DFT results

RPBE run on rock-salt NbC (Fm-3m), (100) surface finished: RPBE E_ads(H2O, molecular) = -0.24 eV
RPBE run on LaB2C(0001) slab (R-3m, #166) finished: RPBE E_ads(H2O, molecular) = -0.63 eV
RPBE run on Ta2Se (C2/m), (001) surface finished: RPBE E_ads(H2O, molecular) = -0.34 eV
RPBE run on ZrPt2Cu(0 0 1) slab (Pmmn, #59) finished: RPBE E_ads(H2O, molecular) = -0.24 eV
RPBE run on TaWB2(1 1 1) slab (Amm2, #38) finished: RPBE E_ads(H2O, molecular) = -0.66 eV
RPBE run on NiNb4S8(0001) slab (P6_3/mmc, #194) finished: RPBE E_ads(H2O, molecular) = -0.63 eV